{"compound": "CaRuO4", "space_group": "I41/a", "system": "(001) in-plane biaxial strain of +1%", "method": "HSE06", "calculated band gap [eV]": 2.06}
{"compound": "In3Ga5N8", "space_group": "P3m1", "method": "N12-SX", "calculated band gap [eV]": 1.62}
{"compound": "V4Ni", "space_group": "C2/m", "system": "(001) in-plane biaxial strain of +3%", "method": "LDA", "calculated band gap [eV]": 0.00}
{"compound": "Cs2MgCdAs2", "space_group": "P-4m2", "method": "PBEsol", "calculated band gap [eV]": 0.61}
{"compound": "CsPbCl3 (cesium lead chloride)", "space_group": "R-3c", "method": "DD-RSH-CAM", "calculated band gap [eV]": 3.95}
{"compound": "In3AlN4", "space_group": "Amm2", "method": "HSE06", "calculated band gap [eV]": 1.23}
{"compound": "BaCdSn2Se4", "space_group": "C2/m", "method": "r²SCAN", "calculated band gap [eV]": 1.31}
{"compound": "Rb2YSbTe4", "space_group": "P2/m", "method": "GW (G₀W₀@r²SCAN)", "calculated band gap [eV]": 1.95}